| Crystal | Space group | experiment | Functional | Remark | Formation energy [eV/atom] |
|---|---|---|---|---|---|
| NiWO4 | P2/c, No. 13 | formation enthalpy = -1.9482 eV/atom (298 K) | TPSS | not the ground state; doubtful: it includes the strain energy of another functional's geometry | -1.65 |
| Ti2HfSn | Cmcm, No. 63 | - | optPBE-vdW | - | -0.29 |
| BaSiN2 | I-42d | - | r2SCAN | - | -1.26 |
| La2RuGaSb | P4/mmm | - | MACE-MPA-0 (machine-learned potential) | - | -0.64 |
| CdPbN2 | I-42d, No. 122 | - | HSE06 | - | 0.74 |
| Ga7As3Sb4 | R3m, No. 160 | - | LDA | doubtful: it includes the strain energy of another functional's geometry | -0.17 |
| SrIn2I4 | C2/m, No. 12 | - | rVV10 | - | -1.30 |
| ScTiP | P4/nmm, No. 129 | - | HSE06 | doubtful: it includes the strain energy of another functional's geometry | -1.26 |
| Pb3Sn3Se4S2 | P1 | - | rVV10 | - | -0.51 |
| Zr5NbC2N4 | P-6m2, No. 187 | - | PBEsol | - | -1.41 |
| TaNbSi2P2 | P4mm | - | r2SCAN | - | -0.69 |
| Ba2Ca2SiGeTe8 | Pm | - | MACE-MPA-0 (machine-learned potential) | - | -0.99 |
| ScTaP2 | P4/mmm | - | SevenNet-0 (machine-learned potential) | - | -1.12 |
| Ba2MgO3 | Immm, No. 71 | - | HSE06 | - | -2.39 |
| LuCuGe | P63mc | - | r2SCAN | - | -0.72 |
| Cu2GeSe2Te | Imm2, No. 44 | - | PET-OMAD-S (machine-learned potential) | - | -0.17 |
| In3AlN3Sb | P3m1, No. 156 | - | PET-OMat-S (machine-learned potential) | - | 0.04 |
| Sc3C | R-3c, No. 167 | - | r2SCAN+rVV10 | doubtful: it includes the strain energy of another functional's geometry | -0.36 |
| Ti2TaW5 | C2/m, No. 12 | - | RPA@r2SCAN | doubtful: it includes the strain energy of another functional's geometry | -0.01 |
| LaScP | I4/mmm, No. 139 | - | r2SCAN | - | -1.18 |
| Mn5SbTe2 | I4/mmm, No. 139 | - | rVV10 | - | 0.06 |
| MoCu2 | I4/mmm, No. 139 | - | rSCAN | doubtful: it includes the strain energy of another functional's geometry | 0.18 |
| ordered Sn0.5Ge2.5C | R3m, No. 160 | - | HSE06 | - | 0.57 |
| Sr2CaSbBr2Cl | P4/mmm | - | optB88-vdW | - | -2.04 |
| Ni2In-type Mg2Sn | - | Mg2Sn (Fm-3m): formation enthalpy = -76.57 kJ/mol | r2SCAN | - | 0.00 |
| V3Ru | Immm, No. 71 | - | MS-PBEl | - | -0.35 |
| LiAgGa2Te4 | I-42m, No. 121 | - | PET-OMAD-S+D3(BJ) (machine-learned potential) | - | -0.31 |
| Zr5Zn | P4/mmm, No. 123 | - | LDA | - | -0.09 |
| TiTe2 | Pbcn, No. 60 | TiTe2 (P-3m1): formation enthalpy = -50.9 kcal/mol | MACE-MPA-0 (machine-learned potential) | - | -0.61 |
| Pb6HgSTe6 | R3m | - | HSE06 | - | -0.40 |
| Fe5Ga | C2/m, No. 12 | - | PET-OMat-S (machine-learned potential) | - | -0.08 |
| Ca2N2H | C2/c, No. 15 | - | LDA | doubtful: it includes the strain energy of another functional's geometry | -0.93 |